| Formula | Symmetry | System | Method | Remark | Result | experimental value |
|---|---|---|---|---|---|---|
| ScCoSi | Pnma | -1.5% axial strain in the [100] direction | DFT (PBEsol) | doubtful: the average over energy may be far from the value at the Fermi level itself, and can even change the other way | density of states within about 0.4 eV of the Fermi level 0.550 states/eV per atom | - |
| NbSiC2 | Pm | +1.2% (001) biaxial strain | DFT (r2SCAN) | - | density of states within about 0.4 eV of the Fermi level 0.303 states/eV per atom; energy relative to the unstrained cell 3.307 meV/atom; mean in-plane stress, positive in tension 3.728 GPa | - |
| Nb2W2As3P5 | Cm | +1% axial strain in the [010] direction | DFT (r2SCAN) | doubtful: the average over energy may be far from the value at the Fermi level itself, and can even change the other way | density of states within about 0.4 eV of the Fermi level 0.286 states/eV per atom | - |
| MnAu | C2/m | -1.5% (100) biaxial strain | rSCAN | - | density of states within about 0.4 eV of the Fermi level 0.497 states/eV per atom; largest spin moment on one atom 3.958 μB | unstrained MnAu (phase not stated): ordered moment 4.6 μB (for Mn, neutron diffraction) |
| W2GeSiTe8 | Pmmm | - | DFT (PBE) | - | density of states within about 0.4 eV of the Fermi level 0.876 states/eV per atom | - |
| CrTiCN | Cm | +1.2% axial strain in the [010] direction | LAK | - | density of states within about 0.4 eV of the Fermi level 0.094 states/eV per atom; largest spin moment on one atom 2.588 μB; energy relative to the unstrained cell 2.159 meV/atom; uniaxial stress, positive in tension 5.730 GPa | - |
| ordered Ta0.5Nb0.5C | P-6 | - | DFT-LDA | - | density of states within about 0.4 eV of the Fermi level 0.547 states/eV per atom | - |
| CrTaNb4N6 | P3m1 | cell parameters taken from TiTaNb4N6 | DFT (PBE) | - | density of states within about 0.4 eV of the Fermi level 0.291 states/eV per atom; spin polarisation near the Fermi level 38.99 %; largest spin moment on one atom 0.807 μB | - |